First-principles data

## low-density amorphous InGaZnO4 (5.24 g/cm³), Zn atom (neighbours O at 1.86, 1.87 and 2.04 Å; nearest metal Zn at 3.18 Å; 3.69 Å from the defect) at interstitial H (charge +1; as a hydroxyl; nearest metals Zn at 2.4 Å, Zn at 2.4 Å, In at 2.7 Å, In at 2.7 Å and In at 2.7 Å)
HSE06 on r²SCAN geometries results
remark: such values missed their lab check; a learned potential made the glass
⁶⁷Zn NQCC (C_Q): 49.0 MHz
quadrupolar asymmetry parameter ηQ: 0.70